Simulation summary

SrMg$_2$Ga$_2$N$_4$ (Cm, No. 8)
functional: r2SCAN, of the electrons alone, at long wavelengths
birefringence magnitude: 0.046
refr. index: 2.340

Li$_2$Cu$_3$Si (R$\bar{3}$m, No. 166)
functional: r²SCAN
G-modulus: 47 GPa
elastic modulus (E): 119 GPa

Mg4Te3S (Pmm2)
functional: r²SCAN
κ$_L$ along the highest-κ direction at 300 K (r2SCAN, BTE): 10.22 W m⁻¹ K⁻¹

Bi3FeMo2O12 (C2/c)
functional: Boltzmann equation in r2SCAN+U
remark: without scattering by spins
ratio of maximum to minimum directional lattice thermal conductivity at 300 K from the Boltzmann transport equation with r2SCAN+U: 1.73
smallest principal value of the lattice thermal conductivity tensor at 300 K from the Boltzmann transport equation with r²SCAN+U: 1.12 W m⁻¹ K⁻¹
Tr(κ$_{ph}$)/3 at 300 K from the phonon Boltzmann equation at the r2SCAN+U level: 1.51 W m⁻¹ K⁻¹

Y$_2$PtSe (P6$_3$/mmc, No. 194)
functional: r²SCAN
density ρ: 7.69 g/cm³
energy relative to the most stable decomposition products: 103 meV/atom
crystal binding energy relative to isolated atoms: 5.72 eV per atom
density of states at the Fermi energy: 0.54 per eV per atom

Mg3TeSe2 (Cmc21)
functional: r2SCAN+rVV10
pressure coefficient of the mean refractive index: 2.44 10⁻³ per GPa
maximum stress-optic coefficient: 10.14 per TPa
maximum acousto-optical figure of merit n⁶p²/(ρv³) for longitudinal sound waves: 0.70 10⁻¹⁵ s³/kg
Brillouin figure (n⁷p²/ρv)_max: 30.4 10⁻⁹ m² s/kg

Cu2HgGeSeS3 (Cm)
functional: r2SCAN+rVV10
formation energy from the elements: -0.36 eV per atom

Cu$_2$SnSe$_2$S (Cc, No. 9), temperature: 300
functional: Boltzmann equation in r2SCAN
mean phonon Γ/ω (r2SCAN, 300 K): 3.7 %
relative coherence contribution to the lattice thermal conductivity at 300 K (r2SCAN): 2.44 %

Zr$_2$InN MAX phase
functional: Meep, on r2SCAN
ER of the wire-grid polarizer (WGP) at 193 nm: 22.7 dB
wire-grid transmission for the passed polarisation at 193 nm: 30 %

(0001) SbTe$_2$ surface (P$\bar{3}$m1, No. 164)
functional: r2SCAN+rVV10
work function Φ: 5.20 eV

AgGaSnSe$_4$ (I$\bar{4}$, No. 82)
functional: HSE
computed minimum direct band gap: 1.86 eV

KCo4Sb12 (Im-3)
functional: GGA-PBEsol
bulk elastic modulus: 93 GPa

Cd$_2$ZnTe$_2$Se (I$\bar{4}$m2, No. 119)
functional: HSE
computed minimum direct band gap: 1.54 eV

Ca$_7$Mo$_4$O$_{19}$ (C2/m, No. 12)
functional: a calculation of effective masses (r2SCAN on HSE06's structure, without spin-orbit coupling)
DOS effective mass of electrons m$_{de}$: 2.13 m₀
DOS effective mass m$_d$* for holes: 6.77 m₀
direction-averaged hole mass: 5.21 m₀
minimum interband spacing to the next-higher band over near-edge electron states: 0.01 eV
electron effective mass in the lightest direction: 0.55 m₀
electron effective mass in the heaviest direction: 9.94 m₀

hexagonal Bi2Ge2Te5 (P-3m1)
functional: vdW-DF-cx
magnetic moment per atom: 0.00 μB/atom

3R graphite (C)
functional: r2SCAN+rVV10, with independent particles
248 nm k value of the film: 1.54
n$_{film}$(248 nm): 1.33

YRu$_2$SiC (Cmcm, No. 63)
functional: r²SCAN
formation energy from the elements: -0.70 eV per atom

NbVW$_2$ (Immm, No. 71)
functional: r²SCAN
density ρ: 13.54 g/cm³
energy relative to the most stable decomposition products: 46 meV/atom
crystal binding energy relative to isolated atoms: 6.79 eV per atom
density of states at the Fermi energy: 0.79 per eV per atom

Ca2AgGaTe4 (I-42m)
functional: ensemble Monte Carlo (on r2SCAN's valleys corrected by HSE06)
remark: with the atoms held under strain
average electron velocity over the first 50 nm at 20 kV/cm: 0.54 10⁷ cm/s
electron drift velocity at 20 kV/cm: 0.607 10⁷ cm/s

ZrNbC$_2$ (R$\bar{3}$m, No. 166)
functional: isotropic Eliashberg theory in r2SCAN
superconducting transition temperature from isotropic Eliashberg theory: 6.6 K

Sr$_5$Nb$_5$O$_{17}$ (Pnnm, No. 58)
functional: r2SCAN, from the Fermi surface
mean plasma frequency: 1.41 eV

SnGe$_2$O$_6$ (P4$_2$/mnm, No. 136), temperature: 900, bands: hse06, carriers: holes, doping: 19
functional: strained cells' stresses (r2SCAN)
longitudinal elastic constant supplied to AMSET: 401 GPa

Ag2ZnSnTe4 (I-4)
functional: phonons at Γ and the response to a field (r2SCAN+rVV10)
static dielectric constant ε$_s$ (AMSET input): 13.3
effective polar phonon energy: 20 meV

Tb$_2$MgGe$_3$ (Pnma, No. 62)
functional: r²SCAN
G-modulus: 46 GPa
elastic modulus (E): 113 GPa